Simulation summary

crystal  symmetry  system  functional  theoretical VBM–CBM gap [eV]
antiperovskite InSc$_3$N  Pm$\bar{3}$m  at p = 6 GPa  LAK  0.0
Al$_2$SbBi  P$\bar{4}$m2  -  LC-ωPBE  5.1
C7H4NiO2S7  C2/c  at 1 GPa  HSE06+D3(BJ)  0.8
HfLa$_2$MgO$_6$  R$\bar{3}$  -  GW (G₀W₀@HSE06)  7.0
Cu$_2$ScYO$_4$  P$\bar{3}$m1  ε$_{biax}$ = -1.2% in the (0001) plane  B3PW91  4.2
Sr3Hf2Se7  I4/mmm  on the lattice of Ba3Hf2Se7  LDA  0.2
Ag4Cd4Bi  I4/mmm  -  HSE12s  0.0
C$_4$H$_{10}$F$_4$GeS$_2$  P2$_1$/c  at p = 1.5 GPa  HISS  6.6
SnAg$_2$BeSe$_4$  I$\bar{4}$2m  under biaxial strain of +2% in the (001) plane, other dimensions fixed  HSE06  0.7
In$_2$Ag$_3$  C2/m  -  HSE12s  0.0
PtRhIr$_2$Ca$_4$N$_4$  Fmmm  -  v2-sregTM  0.0
C$_{10}$H$_8$As$_3$O$_6$Nb  C2  -  HSE06+D3  2.8